Computed values

wurtzite GaN, V_N-Li_Ga complex, charge 0, spin 1/2, about Cs symmetry, nucleus: Ga with 3 N at 1.90 to 1.91 Å, with the most spin, mean of 2 alike / r2SCAN on HSE06 geometries (remark: this charge is never the stable one) / ⁶⁹Ga quadrupole coupling constant: 70.6 MHz / ∫(ρ↑ − ρ↓) dV over the atom's Voronoi cell: 0.193 electrons